Calculated properties

## gaseous Sn(iPr)(NMe2), name: (dimethylamido)(isopropyl)tin
ωB97X-D3(BJ) results
Sn–C distance (center to ligand): 2.200 Å
distance between Sn and N: 2.023 Å
angle C-Sn-N: 98 °

## gaseous SnMeF2⁺, singlet, cation of: difluoro(methyl)tin
ωB97X-D3(BJ) results
distance between Sn and C: 2.099 Å
Sn–F distance (center to ligand): 1.857 Å
angle C-Sn-F: 127 °
angle F-Sn-F: 106 °